Simulation summary

We ran r2SCAN meta-GGA on intermetallic SrCaMgIn (F-43m) and found that its average Bader volume of Sr is 22.3 Å3, its average Bader volume of Ca is 17.4 Å3, its average Bader volume of Mg is 34.3 Å3 and its average Bader volume of In is 52.8 Å3.
We ran r2SCAN meta-GGA on Mo2Ga3Al4 (C2/m) and found that its average Bader volume of Mo is 21.5 Å3, its average Bader volume of Ga is 16.3 Å3 and its average Bader volume of Al is 10.9 Å3.
We ran r2SCAN meta-GGA on N-Nb2O5 (C2/m) and found that its average Bader volume of Nb is 9.5 Å3 and its average Bader volume of O is 15.4 Å3.
When intermetallic NbMnPd2 (P4/mmm) is calculated with r2SCAN meta-GGA, the average Bader volume of Nb is 14.1 Å3, the average Bader volume of Mn is 11.9 Å3 and the average Bader volume of Pd is 17.4 Å3.
When Ba2O10P2U (C2/m) is calculated with r2SCAN meta-GGA, the average Bader volume of Ba is 24.9 Å3, the average Bader volume of U is 14.9 Å3, the average Bader volume of P is 2.9 Å3 and the average Bader volume of O is 16.4 Å3.
We ran r2SCAN meta-GGA on PdCuZn2 (Pmmn) and found that its average Bader volume of Pd is 17.0 Å3, its average Bader volume of Cu is 12.4 Å3 and its average Bader volume of Zn is 11.9 Å3.
When intermetallic Zr3MnRu2 (P4/mmm) is calculated with r2SCAN meta-GGA, the average Bader volume of Zr is 14.2 Å3, the average Bader volume of Mn is 18.9 Å3 and the average Bader volume of Ru is 21.9 Å3.
We ran r2SCAN meta-GGA on Ti2WIn (P4/mmm) and found that its average Bader volume of Ti is 11.1 Å3, its average Bader volume of W is 23.4 Å3 and its average Bader volume of In is 23.9 Å3.
When Zr2FeSi2 (zirconium iron silicide) (Immm) is calculated with r2SCAN meta-GGA, the average Bader volume of Zr is 14.7 Å3, the average Bader volume of Fe is 15.1 Å3 and the average Bader volume of Si is 18.5 Å3.
When Sc2CrAuC (P4/mmm) is calculated with r2SCAN meta-GGA, the average Bader volume of Sc is 10.6 Å3, the average Bader volume of Cr is 13.7 Å3, the average Bader volume of Au is 31.4 Å3 and the average Bader volume of C is 14.4 Å3.
When intermetallic CaCuZn3 (Cmcm) is calculated with r2SCAN meta-GGA, the average Bader volume of Ca is 14.2 Å3, the average Bader volume of Cu is 15.8 Å3 and the average Bader volume of Zn is 18.6 Å3.
We ran r2SCAN meta-GGA on intermetallic Mg2Pt3Cu (Cmmm) and found that its average Bader volume of Mg is 5.0 Å3, its average Bader volume of Pt is 22.2 Å3 and its average Bader volume of Cu is 11.7 Å3.
We ran r²SCAN+rVV10 on Br2CeO (P2_1/m) and found that its average Bader volume of Ce is 17.1 Å3, its average Bader volume of O is 12.8 Å3 and its average Bader volume of Br is 34.3 Å3.
When NaPtF6 (sodium platinum fluoride) (R-3) is calculated with r2SCAN meta-GGA, the average Bader volume of Na is 8.3 Å3, the average Bader volume of Pt is 11.2 Å3 and the average Bader volume of F is 15.7 Å3.
We ran r2SCAN meta-GGA on CaZn2(AsO4)2 (P-1) and found that its average Bader volume of Ca is 12.2 Å3, its average Bader volume of Zn is 10.8 Å3, its average Bader volume of As is 7.6 Å3 and its average Bader volume of O is 15.8 Å3.
We ran r2SCAN meta-GGA on intermetallic Ti2Mo (C2/m) and found that its average Bader volume of Ti is 12.6 Å3 and its average Bader volume of Mo is 23.9 Å3.